formula; symmetry; theory; r2SCAN-calculated ε_inf
ottemannite tin sesquisulfide; -; DFT-r2SCAN; 9.65
CsYW2O8; C2/c; DFT-r2SCAN; 4.23
HfF4; C2/c; DFT-r2SCAN; 2.61
In5P3S3; Pmm2; DFT-r2SCAN; 7.22